cubic Rb2S, -3% isotropic strain within the (001) plane / MACE-MPA-0 (machine-learned potential) (remark: without LO-TO splitting) / ω_max(Γ) 146 cm^-1
Pt3Si7 in Im-3m, No. 229 / PBE / average DOS within approximately ±0.4 eV of the Fermi level 0.312 states/eV per atom